Computed values

At the DFT (r2SCAN) level, Au interstitial migration in C-type Sc2O3 (path: the lowest for long-range travel, charge +1) (remark: a rival form or path lies close; it may have changed its form; not checked against measurements) shows a diffusion barrier with +2% equibiaxial strain applied in the (001) plane (most favourable orientation) of 1.080 eV.
According to DFT (PBEsol), Cu migration by the vacancy mechanism in rock-salt TaC in Fm-3m (path: the lowest for long-range travel, on Ta's site, paired with a vacancy of Ta) (remark: a rival form or path lies close; it may have changed its form; not checked against measurements) has a diffusion barrier with +2% equibiaxial strain applied in the (001) plane (most favourable orientation) of 3.784 eV.